Formula & System & Theory & Remark & Result \\
\hline
the reaction Ir(MeCp)(chd)(g) + 12 (CH3)2NNH2(g) → Ir(s) + 12 CH3NCH2(g) + 12 HCN(g) + 39/2 H2(g) & chd: 1,3-cyclohexadiene & CCSD(T) with measured sublimation enthalpies & - & reaction enthalpy ΔH at T = 298 K 13.92 eV \\
pseudomorphic Ta on Rh(111) & - & r²SCAN+rVV10 & this method missed its lab check on wetting; the slab's magnetism may be an artefact & incremental formation energy per atom of layer 1 vs. unstrained bulk metal (negative values indicate wetting) 0.24 eV; layer 2 addition energy per atom, relative to the equilibrium bulk metal 0.32 eV; layer 3 addition energy per atom, relative to the equilibrium bulk metal 0.55 eV; Δγ = (E$_{ML}$/sub − E$_{sub}$ − N E$_{bulk}$)/A 0.61 J/m2; monolayer binding energy per adatom, relative to atoms in vacuum, for the first ML (> 0 if bound) 8.07 eV; energy per film atom to move the first monolayer from on top of the substrate to just below its top layer -1.02 eV \\
amorphous oxide of In and Zn in the atomic ratio 1:3 & O atom (bonded to 1 In and 3 Zn; 3.30 Å from the defect) at interstitial H (charge -1; as a hydroxyl; nearest metals Zn at 2.4 Å, Zn at 2.4 Å, In at 2.5 Å, In at 2.6 Å and Zn at 3.4 Å) & r2SCAN & such values missed their lab check; a learned potential made the glass; it may ionize in a larger cell; metals trap two of the electrons, and in HSE06 such forms are almost never as stable as charge +1; the sign means little, as η is near 1 & ¹⁷O C_Q 1.57 MHz; asymmetry parameter η of the electric field gradient tensor 0.95 \\
RhCl(CO)$_{2}$ → RhCl(CO) + CO (gas phase) & - & CCSD(T)//ωB97X-D3(BJ) & not checked against measurements; a ground state's spin is unsure & bond cleavage energy at 0 K 1.94 eV \\